## otherwise H-covered Si(001)-2×1, with its top layer of Ge, reaction Ga(C2H5)2* → GaH(C2H5)* + C2H4(g) (β-hydride elimination; the group's β H atom goes to the Ga atom that bore the alkyl) at the two atoms of one dimer (Ge-Ga(C2H5)2 and Ge-H), 2.36 nm² cell
r²SCAN+rVV10 results
product bond length r(H–Ga) for the newly formed bond: 1.56 Å